Simulation summary

PBEsol predicts that randomly located silicon vacancy defects (V_Si) in TaSi2 (space group P6_222, No. 180) (Si-site fraction 5%, overall site fraction 3.2/100) has a typical nearest-neighbor distance d(Ta–Ta) of 3.20 Å, a typical nearest-neighbor distance from Ta to Si of 2.59 Å and a typical nearest-neighbor distance d(Si–Si) of 2.55 Å.